First-principles data

compound & space group & functional & bulk elastic modulus [GPa] \\
\hline
BiInTe2 & R-3m & r2SCAN+rVV10 & 37 \\